DFT results

r²SCAN+rVV10 predicts that BiPb2NaS4 [P4/nmm] has a density ρ of 6.41 g/cm^3, a decomposition energy (negative if stable) of 48 meV/atom, a cohesive energy of 3.51 eV/atom and a Fermi-level density of states of 0.04 per eV per atom.
DFT-r2SCAN predicts that PtZrSb [F-43m] has a solar absorptance α_s (flat surface) of 57 %, a localised surface plasmon Q factor (−ε_1/ε_2) for 633 nm light of 0.00, an optical reflectivity at a wavelength of 633 nm of 31 % and a visible light transmittance of a film 10 nm thick of 40 %.